{"compound": "amorphous SiO₂ with 4.1 OH/nm²", "system": "reaction O-H* + Ti(NMe2)4 → O-Ti(NMe2)3* + HNMe2 (Ti(NMe2)4 = tetrakis(dimethylamido)titanium) at a full inhibitor layer of acetic acid (bound by AcOH + OH* → C2H3O2* + H2O; 3.4 per nm²), lateral cell area 1.45 nm², under 10 Pa of gas", "method": "transition-state theory on r2SCAN+rVV10", "remark": "not checked against measurements; from a constrained structure, not a true saddle; one patch of a glass that a learned potential made; the slab has a lower form; with estimated vibrations", "log10 of the site-normalised net rate (s⁻¹) at 150 °C, parallel reactions not considered": -7.7, "log10 of the site-normalised net rate (s⁻¹) at 250 °C, parallel reactions not considered": -7.2, "log10 of the site-normalised net rate (s⁻¹) at 350 °C, parallel reactions not considered": -6.9}